luzonite-type InGa3As4 | r2SCAN+rVV10 | maximum phonon wavenumber: 276 cm⁻¹ | highest long-wavelength LO phonon frequency ωLO: 276 cm⁻¹ | ⟨ωph⟩: 172 cm⁻¹ | Debye temperature ΘD based on the mean phonon frequency ⟨ω⟩: 331 K | max. phononic bandgap width: 0 cm⁻¹ | zero-point vibrational energy: 32.1 meV/atom
samarium hydroxide sulfate (Sm(SO4)(OH)) (space group P21/c), at 300 K | r2SCAN meta-GGA | κL along a: 3.0 W/(m·K) | κ_lat (b axis): 2.1 W/(m·K) | LTC along the c-axis: 2.3 W/(m·K)